r2SCAN+rVV10 gives the reaction SiMe2(NMe2)2 → SiMe2(NMe2)* + NMe2* (SiMe2(NMe2)2 = bis(dimethylamino)dimethylsilane) on bare Cu(111) (0.88 nm² cell) (remark: crowded by its periodic images) a Bader charge of the reacting Cu atom at the transition state of -0.16 e, a Bader charge of the reacting Si atom at the transition state of 2.29 e and a Bader charge of the reacting N atom at the transition state of -1.11 e.